monoclinic HfO2, Ru_Hf, total spin moment of 2 μB in the 0 charge state and 1 μB in the -1 charge state by DD-r2SCAN (remark: the host also self-traps holes; such barriers missed their lab check, and real ones can be far lower) -> Marcus barrier for hole capture in charge state -1 1.49 eV